Computed values

Q: What does anisotropic Eliashberg theory in PBEsol give for LaAcPt$_2$Si$_2$ in P$\bar{6}$m2?
A: The superconducting temperature by anisotropic Eliashberg theory is 7.5 K.

Task: estimate the anisotropic Eliashberg theory in PBEsol result for Na$_2$Ag in I4/mcm.
Answer: superconducting temperature by anisotropic Eliashberg theory 0.0 K

Task: estimate the anisotropic Eliashberg theory in PBEsol result for BaAgH$_3$ in Pm$\bar{3}$m.
Answer: superconducting temperature by anisotropic Eliashberg theory 5.1 K

Q: What does anisotropic Eliashberg theory in PBEsol give for ThAuSi in P$\bar{6}$m2?
A: The superconducting temperature by anisotropic Eliashberg theory is 7.8 K.